| Crystal | Symmetry | System | Functional | Result |
|---|---|---|---|---|
| CaIn3Zn | I4mm | - | PBEsol | mean atomic volume 24 Å³ per atom |
| Pb3Si2 | R-3m | on the lattice of Sn3Si2 | r2SCAN | mean nearest-neighbour (NN) spacing 2.533 Å; mean distance d_avg of the 4 nearest atoms from the Pb site 2.714 Å |
| SnCuAuMg | F4̄3m | - | HSE06 | mean atomic volume 18 Å³ per atom |
| Nb4Mo3Ru | Pmmm | - | HSE06 | bulk modulus B_0 243 GPa |